Computed values

r²SCAN predicts that Co₃HSi₆ (P3̄m1, no. 164) has a K_0 of 182 GPa.

r²SCAN gives Zr3W2GaC4 (P63/mmc) a K_0 of 234 GPa.

When O2Si (amorphous, fused silica) is measured, the bulk modulus is 37 GPa (approximate value). r²SCAN predicts that O₂Si (I4̄2d, no. 122) has a K_0 of 26 GPa.

r²SCAN predicts that RbC9 (P6/mmm) has a K_0 of 93 GPa.

PBEsol gives B₄Hf₂Hg₃Ti (P3̄m1, no. 164) a K_0 of 148 GPa.

r²SCAN predicts that C14 WBe2 (P63/mmc) has a K_0 of 227 GPa.

r²SCAN gives Be₃SiV₂ (R3̄m, no. 166) a K_0 of 186 GPa.

r²SCAN gives C₂Ta₃ (P3̄m1, no. 164) a K_0 of 293 GPa.